{"compound": "hydroxylated monoclinic HfO2(-111), with 2.3 terminal OH and 2.3 bridging OH per nm²", "system": "surface O atom (bonded to 2 Hf, and to Hf of the adsorbate; 0.7 Å below the adsorbate-free surface's top heavy atom; one of 2 alike) beside the adsorbed product of the step O-H* + O-HfI3* → (O)2HfI2* + HI (earlier: HfI4 binds at O-H and loses I as HI), coverage 0.76 per nm²", "method": "r²SCAN+rVV10", "remark": "the product may have lower forms", "minimum bond distance r_min(O–Hf) [Å]": 2.09, "longest O–Hf bond length [Å]": 2.14, "r(O_surf–Hf_ads) [Å]": 2.02}